r²SCAN on r²SCAN+rVV10 geometries run on NH2/NH-terminated β-Si3N4(0001) with 6.0 NH2 nm⁻² and 6.0 NH nm⁻², surface N atom (bonded to 2 H and Si, and to O of the adsorbate; level with the adsorbate-free surface's top heavy atom) beside adsorbed atomic O, areal coverage of 0.67 per square nanometer (remark: at best metastable, as a reacted form is lower) finished: ground-state Bader charge of N = -0.92 e, Bader charge on N in the core-hole state, including the charge of the hole = -1.02 e